First-principles data

When Mg₃O₆Te [R3̄, no. 148] is calculated with evGW0 from r2SCAN, the minimum direct band gap (evGW0) is 6.94 eV.